Rb2ZnNiCl6 in P-3m1 / PBEsol (remark: doubtful) / hole effective mass (harmonic mean over directions) 2.022 mₑ
monoclinic yttrium scandium tantalum oxide YScTa₂O₈ in P2, no. 3 / r2SCAN (remark: doubtful) / hole effective mass (harmonic mean over directions) 2.601 mₑ
tetragonal bismuth zinc cadmium sulfide Bi₄ZnCdS₈ in I4̄, no. 82 / PBE+D3(BJ) / hole effective mass (harmonic mean over directions) 1.298 mₑ
monoclinic HfTiGeSiO₈ in Pm, no. 6 / revPBE / hole effective mass (harmonic mean over directions) 1.727 mₑ
B1 cesium fluoride / PBEsol / hole effective mass (harmonic mean over directions) 1.820 mₑ
LaBr2Cl in Pm / PBE (remark: doubtful) / hole effective mass (harmonic mean over directions) 0.947 mₑ
Au4O3S3 in C2 / LDA (remark: doubtful: the gap is so narrow that the bands may be inverted) / hole effective mass (harmonic mean over directions) 2.557 mₑ
monoclinic barium tin lead sulfide Ba₂SnPbS₄ in P2₁, no. 4 / r2SCAN / hole effective mass (harmonic mean over directions) 0.619 mₑ / ΔE_mix vs. P21/c BaSnS₂ and P21/c BaPbS₂ 1.554 meV/atom
monoclinic yttrium scandium indium nitride Y₂ScInN₄ in Cm, no. 8 / optB88-vdW / hole effective mass (harmonic mean over directions) 0.550 mₑ
tetragonal MgCdGe₂As₄ in I4̄, no. 82 / PBEsol (remark: doubtful: the gap is so narrow that the bands may be inverted) / hole effective mass (harmonic mean over directions) 0.065 mₑ
In2TeSe in R3m / r2SCAN / hole effective mass (harmonic mean over directions) 0.111 mₑ
GaAlS3 in Cm / PBE+D3(BJ) (remark: doubtful) / hole effective mass (harmonic mean over directions) 1.033 mₑ